Computed values

- Ca4SnTe5 (P21/m), (001) surface: r2SCAN meta-GGA ionization energy 4.84 eV
- CsTaP2 (C2/c), (010) surface: r2SCAN meta-GGA ionization energy 3.64 eV
- ScWO4Cl (P4/nmm), (001) surface: r2SCAN meta-GGA ionization energy 8.57 eV
- orthorhombic CsAgZrTe$_2$S (Cmcm), (010) face: r2SCAN+rVV10 ionization energy 2.17 eV
- monoclinic Rb$_2$PdGeO$_4$ (P2$_1$), (001) face: r2SCAN meta-GGA ionization energy 3.48 eV
- orthorhombic CsCdP (Cmcm), (100) face: r2SCAN meta-GGA ionization energy 3.80 eV
- rhombohedral AgCN (silver(I) cyanide) (R3m), (11$\bar{2}$0) face: r2SCAN+rVV10 ionization energy 6.26 eV
- orthorhombic DyHoErYO$_6$ (Ibca), (111) face: r2SCAN meta-GGA (remark: 4f levels left out) ionization energy 5.70 eV
- monoclinic BiCdO$_2$Cl (P2$_1$/m), (100) face: r2SCAN+rVV10 ionization energy 7.43 eV
- K2HgCd2Te4 (Ibam), (001) surface: r2SCAN meta-GGA ionization energy 3.57 eV
- monoclinic KV$_5$Se$_8$ (C2/m), (20$\bar{1}$) face: r2SCAN meta-GGA ionization energy 3.75 eV
- monoclinic ordered Cd$_{0.5}$Zn$_{0.5}$In$_{0.5}$Al$_{0.5}$AsS (P2$_1$), (100) face: r2SCAN meta-GGA ionization energy 5.54 eV